Task: estimate the LDA result for the (010) surface of SnGeSb2Te5 (Cm) (6.2 Å film).
Answer: electron affinity 3.9 eV

Q: What does LDA give for trigonal GaAlNAs(11-20) (P3m1) (film thickness 7.2 Å)?
A: The electron affinity is 4.8 eV.

Task: estimate the PBEsol+D3(BJ) result for tetragonal Ga₃AsSb₂(100) (I-4m2) (film thickness 6.3 Å).
Answer: electron affinity 4.6 eV

Q: What does PBE give for the (100) surface of matlockite-type BaFCl (P4/nmm) (6.6 Å film)?
A: The electron affinity is 1.3 eV.